Calculations on MgHg3RhNi (space group C2/m) (under 4 GPa pressure) with r²SCAN yield a N(E) within ~0.2 eV of EF of 0.407 states/eV per atom.